Calculated properties

r2SCAN meta-GGA gives Co1 Ru6 V5 in Cmmm, #65 a volume of 13 Å³/atom.
r2SCAN meta-GGA predicts that F2 O2 Rb2 in P2_1/c, #14 has a magnetic moment of 0.2 μB/atom.
r2SCAN meta-GGA gives Ce1 Cu1 Pb1 Se4 in P2_1/m, #11 a formation energy of -1.0 eV/atom.
r2SCAN meta-GGA gives Al1 Cu2 Mg3 in Fd-3m, #227 a formation energy of -0.2 eV/atom.
r2SCAN+U predicts that Cs3K2VF9 in C2/m has a magnetisation of 0.038 T.
HSE06 hybrid DFT gives SrSn(PO4)2 in C2/m a computed least direct gap of 5.96 eV, a computed band gap with spin-orbit coupling of 5.76 eV and a computed least direct gap with spin-orbit coupling of 5.96 eV. As measured, SrSn(PO4)2 (phase not stated) has an optical gap of 3.76 eV (UV absorption edge, UV-Vis absorption).
r2SCAN meta-GGA predicts that Zr6RhSb2 in P-62m has an electrons per atom (filled shells, Zr 4d) of 3.1, a band centre from the Fermi level (filled shells, Zr 4d) of -1.74 eV, an electrons per atom (filled shells, Rh 4d) of 8.2, a band centre from the Fermi level (filled shells, Rh 4d) of -3.22 eV, an electrons per atom (filled shells, Sb 5s) of 1.5 and a band centre from the Fermi level (filled shells, Sb 5s) of -10.21 eV.
r2SCAN meta-GGA predicts that Cu1 F6 V1 in P-1, #2 has a bulk over shear modulus of 1.10, a longitudinal sound speed of 4.10 km/s, a transverse sound speed of 2.63 km/s, a mean sound speed of 2.89 km/s, a Debye temperature of 374 K and a minimum lattice thermal conductivity of 0.99 W/(m K).
r2SCAN+U predicts that Mn2(CO3)3 in P-1 has a bulk over shear modulus of 2.47, a longitudinal sound speed of 4.65 km/s, a transverse sound speed of 2.38 km/s, a mean sound speed of 2.67 km/s, a Debye temperature of 331 K and a minimum lattice thermal conductivity of 0.91 W/(m K).
r2SCAN meta-GGA predicts that Pt1 Tm3 in Pnma, #62 has a net spin moment without 4f moments (with spin-orbit coupling) of 0.40 μB per formula unit.
r2SCAN meta-GGA predicts that Ag1 Se2 Te1 in I4mm, #107 has a computed band gap of 0.0 eV.
r2SCAN meta-GGA predicts that La1 Ni2 Pt1 in R-3m, #166 has a resistivity times mean free path along worst axis of 23.9 ×10⁻¹⁶ Ω m² and a spin polarisation of current of 15 %.
r2SCAN meta-GGA gives YSc2Ni9 in R-3m a bulk modulus of 161 GPa.
r2SCAN meta-GGA predicts that YCoH4 in Cmcm has a distance to the next valence band of its spin of 1.41 eV.
r2SCAN meta-GGA gives W5N6 in P63/mcm a volume of 11 Å³/atom.
r2SCAN + spin-orbit coupling predicts that Fe1 Pd2 Pt9 in P4/mmm, #123 has a magnetic anisotropy constant of -1.45 MJ/m³ and a magnetic anisotropy energy of -1.6 meV per magnetic atom.
r2SCAN+rVV10 gives BaSr(CN2)I2 in Cm a hole mass (at 10° from [10−1]) of 0.60 m_e, a hole mass (at 25° from [101]) of 2.1 m_e and a hole mass (along b) of 2.6 m_e.
r2SCAN+rVV10 gives Cl12 Ga2 Pb5 in C2/m, #12 a computed least direct gap with spin-orbit coupling of 1.47 eV.
r2SCAN meta-GGA gives La2Ni3Zn5 in P-4m2 an interband ε2 (0.5 eV) of 106, an interband ε2 (0.75 eV) of 58, an interband ε2 (1 eV) of 36, an interband ε2 (1.25 eV) of 32, an interband ε2 (1.5 eV) of 26 and an interband ε2 (2 eV) of 18.
r2SCAN meta-GGA predicts that Au4 Pd1 Sn3 Sr2 in P-4m2, #115 has a quadrupole coupling size (Pd) of 36.9 MHz and a highest NQR line (Pd) of 11.1 MHz.
r2SCAN meta-GGA gives Lu2 O3 in Ia-3, #206 an electron effective mass of 0.45 m_e.
r2SCAN meta-GGA predicts that Cu4 Sr2 Zn5 in C2/m, #12 has an absorption of a small sphere in water (400 to 700 nm) of 26 μm²/μm³ and an absorption of a small sphere in water (700 to 1350 nm) of 3.2 μm²/μm³.
r2SCAN meta-GGA predicts that La2 P2 Rh5 in P4/mmm, #123 has a nearest neighbours (Rh–P) of 2.27 Å and a nearest neighbours (La–Rh) of 2.95 Å.
HSE06 hybrid DFT predicts that Br8 Cd1 Na2 U1 in P2/m, #10 has a computed least direct gap of 3.05 eV.